Computed values

compound; space group; method; Fermi-level DOS including spin-orbit effects [per eV per atom]
HfTiTe3; P21/m; r²SCAN+rVV10; 0.43